According to r2SCAN with HSE06 band edges, a Pd atom occupying a Ti lattice site in tetragonal perovskite BTO (remark: the perfect host is probably unstable at 0 K; less sure for a partly filled d or f shell; the host's gap is unsure) has a transition level ε(0/-) measured from the VBM of 1.79 eV, a transition level ε(0/-) measured down from the CBM of 1.52 eV, a transition level ε(-/2-) measured from the VBM of 2.05 eV and a transition level ε(-/2-) measured down from the CBM of 1.26 eV.
At the HSE level, an O interstitial next to a Nb atom occupying a Hf lattice site in baddeleyite-type hafnia (in its lowest form at each charge) (remark: not checked against measurements) shows a transition level ε(-/2-) measured from the VBM of 4.24 eV, a shift per unit pressure of the (-1/-2) defect level measured from the valence band edge, ET − EV of 20 meV/GPa and a ∂(E_CBM − ε(-1/-2))/∂P of -19 meV/GPa.
According to DD-r2SCAN, C on N's site next to Ga on Al's site in wurtzite AlN [P63mc] (in its lowest form at each charge) (remark: not checked against measurements) has a transition level ε(+/0) measured from the VBM of 1.16 eV, a shift per unit pressure of the (+1/0) defect level measured from the valence band edge, ET − EV of -5 meV/GPa and a ∂(E_CBM − ε(+1/0))/∂P of 49 meV/GPa.
According to HSE, an Y atom occupying a C lattice site in silicon carbodiimide nitride (Si2CN4) [Aea2] (remark: the host's gap may be too narrow; not checked against measurements) has a transition level ε(0/-) measured from the VBM of 2.53 eV and a transition level ε(0/-) measured down from the CBM of 3.25 eV.
At the r²SCAN level, Zn on Si's site next to interstitial F in diamond cubic Si [Fd-3m] (net spin 2 μB at charge +1 and 1 μB at charge 0) (remark: the spin is unsure; one charge would lose its carrier to a band; this method missed its lab check) shows a transition level ε(+/0) measured from the VBM of -0.10 eV and a transition level ε(+/0) measured down from the CBM of 0.88 eV.
According to DD-r2SCAN, Fe on B's site in cubic BAs [F-43m] (in its lowest form at each charge) (remark: the spin is unsure; not checked against measurements) has a transition level ε(0/-) measured from the VBM of 0.66 eV, a shift per unit pressure of the (0/-1) defect level measured from the valence band edge, ET − EV of -4 meV/GPa and a ∂(E_CBM − ε(0/-1))/∂P of -2 meV/GPa.
At the r2SCAN with HSE06 band edges level, a Rh atom occupying an Al lattice site in CuAu-I GaAlAs2 (an ordered alloy) (remark: less sure for a partly filled d or f shell) shows a transition level ε(+/0) measured from the VBM of 0.57 eV, a transition level ε(+/0) measured down from the CBM of 1.28 eV, a transition level ε(0/-) measured from the VBM of 0.97 eV and a transition level ε(0/-) measured down from the CBM of 0.88 eV.
At the DD-r2SCAN level, Hf on Y's site next to a vacancy of O in cubic Y2O3 [Ia-3] (in its lowest form at each charge) (remark: not checked against measurements) shows a transition level ε(+/0) measured from the VBM of 5.80 eV, a shift per unit pressure of the (+1/0) defect level measured from the valence band edge, ET − EV of 10 meV/GPa and a ∂(E_CBM − ε(+1/0))/∂P of 19 meV/GPa.
At the HSE06 on r2SCAN geometries level, Ir_i in a-SiCN:H ([H] = 21 at.%) (mean over cells' lowest sites) (remark: not checked against measurements; the glass is a bond-switching model; the guest binds to a flaw of the glass in some cells; a charge between them is left out, as it didn't stay on the guest) shows a transition level ε(+/-) measured from the VBM of 2.24 eV.
At the HSE level, an Ir interstitial defect in α-aluminum oxide (in its lowest form at each charge) (remark: the same atoms are lower as another defect; not checked against measurements) shows a transition level ε(3+/2+) measured from the VBM of 4.24 eV, a shift per unit pressure of the (+3/+2) defect level measured from the valence band edge, ET − EV of -5 meV/GPa and a ∂(E_CBM − ε(+3/+2))/∂P of 56 meV/GPa.
According to r2SCAN with HSE06 band edges, an Y atom occupying a W lattice site in tungsten(VI) oxide (WO3) [P21/c] (remark: less sure for a partly filled d or f shell; the host's gap is unsure; the carriers probably lie mostly on the host's atoms) has a transition level ε(-/3-) measured from the VBM of 1.47 eV and a transition level ε(-/3-) measured down from the CBM of 1.64 eV.
At the HSE level, a Mn atom occupying a Ga lattice site next to a Ge atom occupying a Ga lattice site in wurtzite gallium(III) nitride (in its lowest form at each charge) (remark: not checked against measurements) shows a transition level ε(+/0) measured from the VBM of 1.22 eV, a shift per unit pressure of the (+1/0) defect level measured from the valence band edge, ET − EV of 15 meV/GPa and a ∂(E_CBM − ε(+1/0))/∂P of 24 meV/GPa.
At the DD-RSH-CAM level, a Mo interstitial defect in Zn4SeS3 [P-43m] (an ordered alloy) (remark: a lower state may be missing; less sure for a partly filled d or f shell; this method missed its lab check) shows a transition level ε(3+/2+) measured from the VBM of 1.17 eV, a transition level ε(3+/2+) measured down from the CBM of 2.53 eV, a transition level ε(2+/+) measured from the VBM of 2.10 eV, a transition level ε(2+/+) measured down from the CBM of 1.61 eV, a transition level ε(+/0) measured from the VBM of 3.06 eV and a transition level ε(+/0) measured down from the CBM of 0.65 eV.
According to DD-RSH-CAM, interstitial Ti in GaAlSb2 [P-4m2] (an ordered alloy) (remark: a lower state may be missing; spin-orbit coupling matters here, and is left out; less sure for a partly filled d or f shell; this method missed its lab check) has a transition level ε(2+/+) measured from the VBM of 0.41 eV and a transition level ε(2+/+) measured down from the CBM of 0.75 eV.
At the DD-PBE0 on r2SCAN geometries level, an added Ni atom in a-La2Hf2O7 (mean over cells' lowest sites) (remark: not checked against measurements; a learned potential made the glass; charge or spin leaves the guest in some cells) shows a transition level ε(0/-) measured from the VBM of 4.68 eV.
According to DD-RSH-CAM, interstitial O in MgZn7Se8 [F-43m] (an ordered alloy) (remark: a lower state may be missing; this method missed its lab check) has a transition level ε(0/2-) measured from the VBM of 2.04 eV and a transition level ε(0/2-) measured down from the CBM of 1.16 eV.